Computed values

Compound; Space group; Functional; Paramagnetic Curie temperature θp [K]
Ag2PbGaF8; P2/m; DFT-r2SCAN; 275